[HSE06 (relaxed in HSE06)] O-site vacancy in the amorphous phase of In2O3 (remark: a learned potential made the glass; not checked against measurements; the RPA puts such levels lower in energy; some of its traps are shallow in r2SCAN, and may ionise in a larger cell): standard deviation over samples of the +2/0 transition level, between each charge's most stable site = 0.12 eV
[HSE06 (relaxed in HSE06)] interstitial H in a-InGaZnO4 at a reduced density of 5.24 g/cm³ (remark: a learned potential made the glass; not checked against measurements; the RPA puts such levels lower in energy; some of its traps are shallow in r2SCAN, and may ionise in a larger cell): standard deviation over samples of the +1/-1 transition level, between each charge's most stable site = 0.21 eV
[HISS] an O vacancy in amorphous In-Ga-Zn oxide (In:Ga:Zn = 5:1:6) (remark: a learned potential made the glass; not checked against measurements; some of its traps are shallow in r2SCAN, and may ionise in a larger cell): standard deviation over samples of the +2/0 transition level, between each charge's most stable site = 0.13 eV
[HSE] H interstitial in 3:2:1 (In:Ga:Zn) amorphous In-Ga-Zn oxide (remark: a learned potential made the glass; not checked against measurements; the RPA puts such levels lower in energy; some of its traps are shallow in r2SCAN, and may ionise in a larger cell): standard deviation over samples of the +1/-1 transition level, between each charge's most stable site = 0.17 eV
[r²SCAN] oxygen vacancy (V_O) in amorphous indium gallium oxide with In:Ga = 1:2 (remark: a learned potential made the glass; not checked against measurements; the RPA puts such levels lower in energy): standard deviation over samples of the +2/0 transition level, between each charge's most stable site = 0.09 eV
[r²SCAN] H interstitial in 1:3:6 (In:Ga:Zn) amorphous In-Ga-Zn oxide (remark: a learned potential made the glass; not checked against measurements; the RPA puts such levels lower in energy): standard deviation σ over samples of the transition energy level ε(+1/-1), based on the energetically preferred site of each charge state, with q = -1 limited to hydride geometries = 0.17 eV
[HISS] an O vacancy in amorphous In-Ga-Zn oxide (In:Ga:Zn = 1:1:2) (remark: a learned potential made the glass; not checked against measurements): standard deviation over samples of the +2/0 transition level, between each charge's most stable site = 0.18 eV
[HISS] H interstitial in 1:2:1 (In:Ga:Zn) amorphous In-Ga-Zn oxide (remark: a learned potential made the glass; not checked against measurements): standard deviation σ over samples of the transition energy level ε(+1/-1), based on the energetically preferred site of each charge state, with q = -1 limited to hydride geometries = 0.17 eV, standard deviation over samples of the +1/-1 transition level, between each charge's most stable site = 0.22 eV
[HSE] H at an interstitial site in amorphous Ga-Zn oxide (Ga:Zn = 1:2 at. ratio) (remark: a learned potential made the glass; not checked against measurements; the RPA puts such levels lower in energy): standard deviation σ over samples of the transition energy level ε(+1/-1), based on the energetically preferred site of each charge state, with q = -1 limited to hydride geometries = 0.22 eV, standard deviation over samples of the +1/-1 transition level, between each charge's most stable site = 0.21 eV
[DD-PBE0] H interstitial in 2:1:1 (In:Ga:Zn) amorphous In-Ga-Zn oxide (remark: a learned potential made the glass; not checked against measurements): standard deviation σ over samples of the transition energy level ε(+1/-1), based on the energetically preferred site of each charge state, with q = -1 limited to hydride geometries = 0.12 eV
[DD-PBE0] H interstitial in 5:1:3 (In:Ga:Zn) amorphous In-Ga-Zn oxide (remark: a learned potential made the glass; not checked against measurements; some of its traps are shallow in r2SCAN, and may ionise in a larger cell): standard deviation over samples of the +1/-1 transition level, between each charge's most stable site = 0.10 eV
[r²SCAN] oxygen vacancy (V_O) in amorphous gallium zinc oxide with Ga:Zn = 1:1 (remark: a learned potential made the glass; not checked against measurements; the RPA puts such levels lower in energy): standard deviation over samples of the +2/0 transition level, between each charge's most stable site = 0.15 eV
[DD-PBE0] H at an interstitial site in amorphous In-Ga oxide (In:Ga = 1:1 at. ratio) (remark: a learned potential made the glass; not checked against measurements): standard deviation σ over samples of the transition energy level ε(+1/-1), based on the energetically preferred site of each charge state, with q = -1 limited to hydride geometries = 0.08 eV
[HISS] interstitial H in amorphous In-Zn oxide (In:Zn = 2:1) (remark: a learned potential made the glass; not checked against measurements): standard deviation σ over samples of the transition energy level ε(+1/-1), based on the energetically preferred site of each charge state, with q = -1 limited to hydride geometries = 0.13 eV
[HISS] oxygen vacancy (V_O) in amorphous indium zinc oxide with In:Zn = 5:1 (remark: a learned potential made the glass; not checked against measurements; some of its traps are shallow in r2SCAN, and may ionise in a larger cell): standard deviation over samples of the +2/0 transition level, between each charge's most stable site = 0.20 eV
[HSE06 (relaxed in HSE06)] oxygen vacancy (V_O) in amorphous indium gallium oxide with In:Ga = 1:5 (remark: a learned potential made the glass; not checked against measurements; the RPA puts such levels lower in energy): standard deviation over samples of the +2/0 transition level, between each charge's most stable site = 0.13 eV